Simulation summary

formula  symmetry  theory  La 5d projected DOS at the Fermi level (states/eV per La atom)  La 4f projected DOS at the Fermi level (states/eV per La atom)  Cu 3d projected DOS at the Fermi level (states/eV per Cu atom)  In 5s projected DOS at the Fermi level (states/eV per In atom)  In 5p projected DOS at the Fermi level (states/eV per In atom)
La5CuIn4  P4/mmm, No. 123  DFT-r2SCAN  0.97  0.098  0.17  0.039  0.39